DFT results

crystal & space group & method & remark & result \\
\hline
hexagonal Ba2Sr3Al6 & P-6m2 & r2SCAN meta-GGA & - & elastic stiffness C11 61.0 GPa; elastic stiffness C12 21.3 GPa; elastic stiffness C13 19.1 GPa; elastic stiffness C33 59.2 GPa; elastic stiffness C44 16.5 GPa \\
C9H7BrO2 & P1 & r2SCAN+rVV10 & - & elastic stiffness C45 -2.8 GPa; elastic stiffness C46 -0.5 GPa; elastic stiffness C56 -2.2 GPa \\
rhombohedral SrCa2Ni9 & R-3m & r2SCAN meta-GGA & - & elastic stiffness C11 170 GPa; elastic stiffness C12 82.8 GPa; elastic stiffness C13 71.8 GPa; elastic stiffness C33 205 GPa; elastic stiffness C44 54.5 GPa; elastic stiffness C14 10.5 GPa \\
monoclinic CaLaFeMoO6 & Pc & r2SCAN+U & - & elastic stiffness C46 4.5 GPa \\
Ca3GeS4 & Pmm2 & r2SCAN meta-GGA & - & elastic stiffness C44 26.4 GPa; elastic stiffness C55 51.5 GPa; elastic stiffness C66 29.7 GPa \\
tetragonal BaCo6As4 & I4/mmm & r2SCAN meta-GGA & - & elastic stiffness C11 223 GPa; elastic stiffness C12 87.4 GPa; elastic stiffness C13 80.8 GPa; elastic stiffness C33 161 GPa; elastic stiffness C44 65.3 GPa; elastic stiffness C66 84.2 GPa \\
orthorhombic Mo2Pd3Pt & Pmm2 & r2SCAN meta-GGA & - & elastic stiffness C11 426 GPa; elastic stiffness C12 213 GPa; elastic stiffness C13 118 GPa; elastic stiffness C22 361 GPa; elastic stiffness C23 198 GPa; elastic stiffness C33 443 GPa \\
monoclinic BaPd2Sn2 & C2/m & r2SCAN meta-GGA & elastically unstable & elastic stiffness C46 13.9 GPa \\
Sr2ZnUO6 & P21/c & r2SCAN meta-GGA & - & elastic stiffness C46 4.5 GPa \\
orthorhombic Mg5Zn6 & Cmmm & r2SCAN meta-GGA & - & elastic stiffness C11 141 GPa; elastic stiffness C12 35.7 GPa; elastic stiffness C13 29.3 GPa; elastic stiffness C22 141 GPa; elastic stiffness C23 28.5 GPa; elastic stiffness C33 85.3 GPa \\
orthorhombic yttrium oxyfluoride & Fddd & r2SCAN meta-GGA & - & elastic stiffness C11 172 GPa; elastic stiffness C12 108 GPa; elastic stiffness C13 82.1 GPa; elastic stiffness C22 225 GPa; elastic stiffness C23 111 GPa; elastic stiffness C33 238 GPa \\
tetragonal Y5Rh4In & P4/mmm & r2SCAN meta-GGA & - & elastic stiffness C11 148 GPa; elastic stiffness C12 71.2 GPa; elastic stiffness C13 80.6 GPa; elastic stiffness C33 115 GPa; elastic stiffness C44 38.5 GPa; elastic stiffness C66 34.1 GPa \\
Sr2Pd3In2 & C2/m & r2SCAN meta-GGA & - & elastic stiffness C46 0.4 GPa \\
monoclinic AgGe2AsS6 & C2/c & r2SCAN meta-GGA & - & elastic stiffness C44 16.0 GPa; elastic stiffness C55 26.1 GPa; elastic stiffness C66 5.6 GPa; elastic stiffness C15 7.4 GPa; elastic stiffness C25 2.5 GPa; elastic stiffness C35 0.3 GPa \\
K2FeF5 & C2/m & r2SCAN+U & - & elastic stiffness C46 0.8 GPa \\
monoclinic InVF3 & C2/m & r2SCAN+U+rVV10 & - & elastic stiffness C44 12.3 GPa; elastic stiffness C55 4.5 GPa; elastic stiffness C66 8.0 GPa; elastic stiffness C15 0.2 GPa; elastic stiffness C25 5.6 GPa; elastic stiffness C35 4.5 GPa \\
orthorhombic Ba3Ag3Al8 & Immm & r2SCAN meta-GGA & - & elastic stiffness C44 23.9 GPa; elastic stiffness C55 36.0 GPa; elastic stiffness C66 35.4 GPa \\
Y2Ir2Ag & Immm & r2SCAN meta-GGA & - & elastic stiffness C44 25.7 GPa; elastic stiffness C55 44.2 GPa; elastic stiffness C66 28.6 GPa \\
cubic NbNi2Zn & Fm-3m & r2SCAN meta-GGA & - & elastic stiffness C11 235 GPa; elastic stiffness C12 177 GPa; elastic stiffness C44 77.6 GPa \\
orthorhombic Rb2MnTe2 & Ibam & r2SCAN+rVV10 & - & elastic stiffness C11 29.5 GPa; elastic stiffness C12 13.8 GPa; elastic stiffness C13 12.4 GPa; elastic stiffness C22 36.6 GPa; elastic stiffness C23 7.0 GPa; elastic stiffness C33 42.7 GPa \\
monoclinic TiTa6Mo2 & C2/m & r2SCAN meta-GGA & - & elastic stiffness C11 309 GPa; elastic stiffness C12 145 GPa; elastic stiffness C13 145 GPa; elastic stiffness C22 316 GPa; elastic stiffness C23 148 GPa; elastic stiffness C33 296 GPa \\
trigonal Mn5Se8 & P-3m1 & r2SCAN meta-GGA & - & elastic stiffness C11 92.9 GPa; elastic stiffness C12 27.4 GPa; elastic stiffness C13 18.6 GPa; elastic stiffness C33 47.7 GPa; elastic stiffness C44 17.9 GPa; elastic stiffness C14 0.3 GPa \\
Ca5Sn3 & I4/mcm & r2SCAN meta-GGA & - & elastic stiffness C11 72.5 GPa; elastic stiffness C12 23.4 GPa; elastic stiffness C13 20.7 GPa; elastic stiffness C33 46.4 GPa; elastic stiffness C44 24.7 GPa; elastic stiffness C66 39.2 GPa \\
monoclinic C7H4N2O2Se & P21 & r2SCAN+rVV10 & - & elastic stiffness C11 15.9 GPa; elastic stiffness C12 13.6 GPa; elastic stiffness C13 10.6 GPa; elastic stiffness C22 30.2 GPa; elastic stiffness C23 8.5 GPa; elastic stiffness C33 32.3 GPa \\